amorphous mixed oxide of indium, gallium and zinc in the atomic proportions 1:2:1, O atom (bonded to 1 In and 2 Ga; 3.01 Å from the defect) at an O vacancy holding one H (charge +1; as H on metal; the missing O was bonded to 2 Ga and 1 Zn; nearest metals Ga at 1.6 Å, Zn at 2.6 Å, Ga at 2.7 Å, Ga at 2.9 Å and Ga at 3.1 Å); LAK on r2SCAN geometries (remark: such values missed their lab check; a learned potential made the glass); ¹⁷O NMR quadrupolar coupling parameter C_Q 4.34 MHz
OH-terminated α-cristobalite SiO₂(101) with 4.9 single Si-OH groups per nm², band of the O-H stretch of hydrogen-bonded OH bonded to Si (one mode per cell) at the reacting site before the step O-HfCl3* + HCOOH → O-HfCl2(O2CH)* + HCl (earlier: HfCl4 binds at O-H and loses Cl as HCl), 1.6 nm² cell; rev-vdW-DF2; average length of the stretching bonds 0.981 Å
clean GaAs(111)A-2×2, reaction Ga(C2H5)3(g) → Ga(C2H5)2* + C2H5* (dissociative adsorption; Ga(C2H5)2 goes to the As atom and C2H5 to the Ga atom) at two bonded surface atoms (bare Ga and bare As), 1.66 nm² cell; ωB97M-V//r2SCAN+rVV10 (remark: not checked against measurements); pre-reaction adsorption energy, negative when bound -1.00 eV; reaction energy ΔE, separated reactants → product -1.55 eV
an O vacancy with added N near the interface of amorphous SiO2 on amorphous InGaZnO4 (model 2), 0.5 Å into the amorphous InGaZnO4 from interface 2; DFT-HSE06 (remark: one site in one model); net spin magnetic moment in charge state +4 1 μ_B; distance from the N atom to its nearest bonded neighbor, O, in the +4 charge state 1.264 Å; intrinsic atomic orbital charge, N atom, q = +4 -0.02 e; largest local magnetic moment by Hirshfeld analysis, on N, charge state +4 0.51 μ_B
monoclinic HfO₂ (space group P2₁/c), Ca_Hf-V_O associate, charge +1, spin 1/2, on the O site with 3 Hf at a mean 2.08 Å, about C1 symmetry, nucleus: Hf with 7 O at 2.02 to 2.24 Å, 2.12 Å from the atom with the most spin; PBEsol on HSE06 geometries (remark: this charge is never the stable one); site spin magnetisation (Voronoi-cell integration) -0.010 electrons
GaAlAs2 (P-4m2) with Be on 12.5% of the Ga sites (1.4×10²¹ cm⁻³), ordered alloy, periodic array of neutral dopants, at the undoped r2SCAN lattice, no spin-orbit coupling; HSE06 on r2SCAN geometries (remark: this method missed its lab check); rigid-band optical effective mass of the undoped host along the c axis at the same hole density 0.493 m₀; optical mass for E ⊥ c in the rigid-band model of the undoped crystal at matched hole density 0.495 m₀
Al (space group Fm-3m), He trapped at a vacancy, He next to 12 Al; r2SCAN+rVV10 on rescaled r2SCAN geometries (remark: not checked against measurements); binding energy of interstitial helium to the vacancy excluding ZPE (positive for attraction) 2.71 eV; energy released when the vacancy captures an interstitial He atom (positive if exothermic, with r²SCAN zero-point correction) 2.72 eV
rutile GeO₂ (space group P4₂/mnm), vanadium on the Ge site, in its lowest form at each charge; DFT-r2SCAN (remark: not checked against measurements); P_min (q = +1, E_F at VBM), lowest principal value of the elastic dipole tensor P_ij (P > 0 for expansion) -0.8 eV; middle of the three eigenvalues of the elastic dipole P, charge state q = +1, Fermi level pinned at the VBM, P > 0 for expansion 0.5 eV; highest elastic dipole principal value for the defect with charge +1, Fermi level at the top of the valence band (expansion positive) 5.2 eV
cubic Sc2O3 (space group Ia-3), F on O's site next to interstitial H, charge -1, C1 symmetry, local vibrational mode: the highest of 3; RPBE at r2SCAN's lattice; harmonic mode frequency ω (80-site supercell, Brillouin zone sampled at one point) 1404 cm^-1
Fe (space group Im3̄m), in shear on (110) along [001], other stresses relaxed; DFT-PBEsol (remark: this method missed its lab check; functionals differ widely for this metal; in PBEsol an instability sets in before the peak); theoretical shear strength at the first true-stress peak 20.0 GPa; theoretical strength as a fraction of the shear modulus (τ_th/μ) 0.149
p(2×1)-O/Mo(110) (0.5 ML, threefold hollow), Cl atom (bonded to 3 Mo of the surface) of reacted ClF3 (split into Cl (on Mo) and 3 × F (on Mo)), coverage 0.89 per nm²; RPBE ΔSCF on r2SCAN+rVV10 geometries (remark: its lab check passed, but had no case like this; other products may be lower); BE(Cl 2p3/2) relative to the Fermi edge with single-line experimental calibration 198.77 eV
Si(100)-p(2×2) (clean, buckled dimers), C atom (in C12H29N3Ta; bonded to 3 H and C; 1.6 Å above the adsorbate-free surface's top heavy atom; one of 2 alike) of reacted Ta(NtBu)(NEt2)3 (split into C12H29N3Ta (on Si) and C4H10N (on Si)), coverage 0.42 per nm²; r2SCAN ΔSCF on r2SCAN+rVV10 geometries (remark: its lab check passed, but had no case like this; other products may be lower); C 1s binding energy (referenced to the vacuum level of the adsorbate-free surface, calibrated to one measured line) 289.58 eV
Ti_Sc at the CSL interface between Al₃Sc(111) and 3C-SiC(111) with Si termination of the 3C-SiC, most stable site, one solute atom per 1.16 nm², matched at 4:13 surface cells, rotated by 13.9°, SiC strained by 4.1% and 4.1%; DFT-r2SCAN (remark: an idealized interface, with no sites tried inside the SiC); shortest Ti–Al interatomic distance involving the solute 2.67 Å; shortest Ti–Si interatomic distance involving the solute 2.67 Å; net Bader charge of the Ti solute 0.91 e; magnetic moment of the Ti solute (Hirshfeld) 0.00 μ_B; Voronoi atomic volume of segregated Ti 15.8 Å3
HfO₂/GaN(0001) interface with a nearby nitrogen vacancy, 0.9 Å into the GaN from interface 2, the N face, (000-1), of GaN against HfO2, at a site bonded to 3 Ga + 1 Hf; TASK (remark: one site in one model; shallow levels aren't counted; the defect moves or rebonds away from this site; includes a wider rearrangement of the stack); most stable defect charge state with the Fermi energy at the valence-band maximum of GaN 3 e; equilibrium charge state with E_F at the conduction band edge of GaN -1 e
(0001)-oriented hexagonal La₂O₃ with a hydroxylated surface carrying 10.0 OH sites per nm², surface O atom (bonded to 3 La, and to Mo of the adsorbate; 0.3 Å below the adsorbate-free surface's top heavy atom) beside intact adsorbed MoF6, coverage 0.83 per nm²; r2SCAN ΔSCF on r2SCAN+rVV10 geometries (remark: its lab check passed, but had no case like this; one of several forms of this termination; the surface is metastable, as it has a lower form; the substrate's O line converged slowly; a bond of the surface opens); initial-state contribution to the O 1s core-level shift relative to the substrate peak 2.91 eV
HfN (space group Fm3̄m), Brᵢ, Br takes a site of N and pushes that atom out, under 1 bar of Br2, if no compound forms; r2SCAN+rVV10 on rescaled r2SCAN geometries (remark: not checked against measurements; the small cell strains the interstitial, raising its energy); log₁₀ solubility of Br (Br/host atomic ratio) at 100 °C -139.9; log₁₀ solubility of Br (Br/host atomic ratio) at 400 °C -79.6; log₁₀ solubility of Br (Br/host atomic ratio) at 800 °C -51.6